Computed values

When B on Si's site with added H near the interface of SiO2 on Si(001) (model 3) (7.7 Å into the Si from interface 1) is calculated with r²SCAN (remark: one site in one model; not checked against measurements), the energy released on trapping interstitial hydrogen from 8.3 Å inside the silicon (positive if bound, Fermi energy at the silicon valence band top) is 0.90 eV, the energy gained on trapping H from an interstitial site 8.3 Å deep in the Si with E<sub>F</sub> at Si midgap is 0.90 eV and the E<sub>bind</sub> w.r.t. interstitial H lying 8.3 Å into the Si (ε<sub>F</sub> = E<sub>CBM</sub> of Si, positive if exothermic) is 0.47 eV.